Calculated properties

Ba2Sr2Bi2O (I4/mmm, #139)
functional: r2SCAN+rVV10
bulk modulus B0: 40 GPa